Computed values

Calculations on the (-111) surface of C2H12F6N2O6P2U2 (P-1) (ending in H over HF) with r2SCAN+rVV10 yield a moment within spheres of topmost atoms (U) of 1.61 μB. Calculations on the (100) surface of BaMnBiF (P4/nmm) (ending in BaMnBiF over BaMnBiF) with r2SCAN+rVV10 yield a filled surface states above valence top of 0.27 eV and a tensile surface stress averaged over directions of 0.0 N/m. Calculations on the (0001) surface plane of rhombohedral Al7Au3Nd (R-3c, #167) (Au3Al-terminated, with 3 Al beneath and, on the other side, terminated by 3 Al, with Nd beneath) with r2SCAN yield a mean surface energy of 1.60 J/m² and a mean tensile surface stress averaged over directions of 0.4 N/m. With r2SCAN with HSE06 band edges, we obtain for S_Se in monoclinic S2SeZn3 (Cc, #9) (in the growth that favours it most) a formation energy with Fermi level at valence band top (charge 0) of 0.04 eV. Calculations on the (10-1) surface of Sr6Se5S (C2/m) (ending in Sr6Se5S over Sr6Se5S, from the bulk band edges) with r2SCAN+rVV10 yield an electron affinity of 2.2 eV. Calculations on the (20-1) surface plane of monoclinic CuGeP3Si (Cm, #8) (P-terminated, with Cu beneath) with r2SCAN yield a work function of 5.3 eV. Calculations on the (210) surface plane of monoclinic GeO3Sn (P21/c, #14) (terminated by 2 O, with Sn2Ge2 beneath) with r2SCAN+rVV10 yield a calculated gap at face of 2.19 eV. With r2SCAN+rVV10, we obtain for the (101) surface plane of tetragonal AgCd2InSe4 (I-42m, #121) (terminated by half a plane of Ag, with Se beneath) a calculated gap at face of 0.64 eV. Calculations on W on Ta's site in M-type LuTaO4 (C2/c) with DD-RSH-CAM yield a transition level above valence band (+1/0) of 4.17 eV, a transition level below conduction band (+1/0) of 2.76 eV, a transition level above valence band (0/-1) of 5.03 eV and a transition level below conduction band (0/-1) of 1.90 eV. Calculations on a neutral B vacancy in W2B (I4/mcm) (B-rich) with r2SCAN yield a formation energy of 2.0 eV. Calculations on the (21-34) surface of ZrNb3O6 (R-3) (ending in ZrNb3O6 over ZrNb3O6, from the bulk band edges) with HSE06 yield an electron affinity of 2.5 eV. Calculations on Zr_Lu in rhombohedral Lu3O6Sc (R-3, #148) (in the growth that favours it most) with r2SCAN with HSE06 band edges yield a formation energy with Fermi level in mid gap of -1.34 eV. Calculations on the (11-20) surface plane of rhombohedral Al4As4CdS (R3m, #160) (Al4As4CdS-terminated, with Al4As4CdS beneath) with r2SCAN yield an outer atoms move out from slab middle (Cd) of -0.32 Å, an outer atoms move out from slab middle (Al) of -0.49 Å, an outer atoms move out from slab middle (As) of 0.20 Å and an outer atoms move out from slab middle (S) of 0.20 Å. With r2SCAN, we obtain for the (0001) surface plane of hexagonal MoSn2 (P6222, #180) (terminated by 2 Sn, with Sn beneath) a work function of 4.5 eV. Calculations on Al_Sc-H_i in cubic scandia (Ia-3, #206) with HSE06 yield a metastable transition level above valence band (+1/0) of 5.66 eV and a metastable transition level below conduction band (+1/0) of 0.04 eV. With HSE06, we obtain for Cl_O-Zr_Al in α-aluminum oxide (remark: some electrons of Cl_O–Zr_Al(-3) may be the host's own; the host may rearrange around Cl_O(-1)) a binding energy (positive if they attract) (Fermi level at the conduction band's bottom) of 1.30 eV. With r2SCAN with HSE06 band edges, we obtain for Mg on Bi's site in monazite-type BiPO4 (P21/c) (remark: further charges may be stable) a transition level above valence band (0/-1) of 1.02 eV and a transition level below conduction band (0/-1) of 4.31 eV. Calculations on Vac_Bi in cubic Au3Bi4Y3 (I-43d, #220) with r2SCAN+rVV10 with HSE06 band edges yield a transition level above valence band (+1/0) of 0.48 eV, a transition level below conduction band (+1/0) of 0.27 eV, a transition level above valence band (0/-1) of 0.55 eV and a transition level below conduction band (0/-1) of 0.19 eV. Calculations on an isolated Y solute atom in AlCTi2 MAX phase (P63/mmc, #194) with r2SCAN (remark: it replaces Al; with a chemical potential of -0.83 eV for the replaced atom) yield a heat of solution from its element of 0.91 eV. With r2SCAN+U, we obtain for the (101) surface plane of orthorhombic BaCoO6Se2 (Pnma, #62) (Co-terminated, with O, 2 O and Se beneath) a surface energy of 0.4 J/m². Calculations on As on Ga's site next to Sn on Ga's site in zinc-blende GaAs (F-43m) with r2SCAN yield a binding energy (positive if they attract) (As_Ga(+2) + Sn_Ga(+1) → As_Ga–Sn_Ga(+3)) of -0.51 eV, a binding energy (positive if they attract) (As_Ga(+1) + Sn_Ga(+1) → As_Ga–Sn_Ga(+2)) of -0.27 eV and a binding energy (positive if they attract) (As_Ga(0) + Sn_Ga(+1) → As_Ga–Sn_Ga(+1)) of -0.02 eV. Calculations on a random alloy of LaV0.25Rh0.75O3 (Pnma) with r2SCAN+U yield a volume of 12 Å³ per atom. With r2SCAN, we obtain for the (100) surface of Bi4Ge3O12 (I-43d) (ending in half a plane of Bi over O (out of GeO4), half a plane of O, half a plane of Ge, 2 O, half a plane of O, 2 Bi, GeO3 (out of GeO4), half a plane of Bi and 2 O, from the bulk band edges) an ionization potential of 5.9 eV. With HSE06, we obtain for Cs_Tm in orthorhombic CsSe3TmZn (Cmcm, #63) (remark: further charges may be stable; 4f levels left out) a transition level above valence band (0/-2) of 1.00 eV and a transition level below conduction band (0/-2) of 2.06 eV. Calculations on Cr on Mg's site in MgMoTeO6 (P21212) (in the growth that favours it most) with r2SCAN+rVV10 with HSE06 band edges (remark: further charges may be stable) yield a formation energy with Fermi level in mid gap of 0.06 eV. Calculations on the (010) surface plane of CrB-type zirconium monosilicide (Si-terminated, with Zr beneath) with r2SCAN yield a tensile surface stress averaged over directions of 1.9 N/m. With HSE06, we obtain for Si_B in monoclinic B2BeNa2O5 (C2/c, #15) a transition level above valence band (+1/-1) of 4.71 eV and a transition level below conduction band (+1/-1) of 2.05 eV. With r2SCAN with HSE06 band edges, we obtain for Si vacancy in orthorhombic Ca2Si (Pnma) (remark: further charges may be stable) a zero phonon line (hole capture at charge +1) of 0.41 eV, a relaxation energy (hole capture at charge +1) of 0.21 eV, a mean phonon energy (hole capture at charge +1) of 26 meV, a lower bound on the Huang Rhys factor (hole capture at charge +1) of 8.1 and a classical barrier to nonradiative capture (hole capture at charge +1) of 0.05 eV. Calculations on tetragonal CdSe4Zn3 (P-4m2, #115) with r2SCAN+rVV10 yield a volume of 24 Å³ per atom. Calculations on F_O in orthorhombic MgO6Pt3 (Cmmm, #65) (site 4j at 0 0.15 0.5) with r2SCAN with HSE06 band edges (remark: further charges may be stable) yield an emission width at 300 K (electron capture at charge +1) of 0.29 eV. With r2SCAN, we obtain for the (101) surface plane of tetragonal MoNb5Sn2 (P-4m2, #115) (NbMo-terminated, with 2 Nb beneath) a work function of 3.7 eV. Calculations on N_O in monoclinic lanthanum zirconate (C2/m, #12) (site 4i at 0.44 0 0.72, in the growth that favours it most) with r2SCAN with HSE06 band edges yield a formation energy with Fermi level in mid gap of 1.55 eV.